Computed values

* decomposition of surface-bound N2H4 to surface-bound NH2NH and H on Ru(0001) with 5.9 coadsorbed CH3 per nm², slab cell with a surface area of 1.02 nm²: harmonic transition-state theory on RPBE//rev-vdW-DF2 (remark: any barrier to entering the layer is left out) log10 of the reaction probability per collision from the gas (300 °C, if the layer doesn't block it) -7.7